| compound | case | method | remark | result |
|---|---|---|---|---|
| HgGeSe2 | 2D form, bilayer, parallel stacking, Se over Se | r2SCAN meta-GGA | doubtful: the smearing may have much effect on the result | electron affinity χ 5.71 eV |
| Ce2TeI2 | 2D form | PBE+D3(BJ) | - | lattice parameter a 4.351 Å; average nearest-neighbor distance 3.148 Å; height difference Δz between the highest and lowest atoms 7.670 Å |
| SbNbC2 | 2D form, bilayer, 180° twist, Sb on top of C | HSE03 | doubtful | electron affinity χ 5.43 eV |
| VSSe | sheet, two layers, parallel, Se over V | LDA (VWN) | - | theoretical bandgap energy 0.00 eV |